Simulation summary

According to DFT-r2SCAN, Mo3Ni2O8 (space group P63mc) has a bulk modulus B of 194 GPa.
At the DFT-r2SCAN level, CaC2As2 (space group P-1) shows a formation energy from the elements of -0.46 eV atom⁻¹.
At the r2SCAN+U level, CuMn2O4 (space group P-1) shows a formation energy from the elements of -1.62 eV atom⁻¹.
According to DFT-r2SCAN, GaCo3Zr3Si2 (space group Pnma) has an elastic shear modulus of 87 GPa and a Young's modulus (Y) of 219 GPa.
According to AFQMC on the volume (against r2SCAN), ZrGeSiO6 (space group P312) has an AFQMC volume correction of -0.4 %.
At the DFT-r2SCAN level, Al2O3 (space group P61) shows a bulk modulus B of 90 GPa. As measured, Al2O3 (corundum, R-3c) has a bulk modulus of 251 GPa.
At the DFT-r2SCAN level, OsKCs2O6 (space group Fmm2) (remark: the magnetic order is undecided) shows a total magnetic moment per atom of 0.10 Bohr magnetons per atom.
According to r2SCAN+U, Y3TiO6 (space group P1) has a total magnetic moment per atom of 0.00 Bohr magnetons per atom.